Simulation summary

Task: estimate the DFT (PBEsol) result for interstitial Cu at the Σ5 (001) twist grain boundary in diamond-cubic Si (charge 0, one solute atom per 1.48 nm²) (remark: not checked against measurements).
Answer: ΔE_seg for the lowest-energy segregation site, bulk Si interstitial reference (negative = attractive) -0.49 eV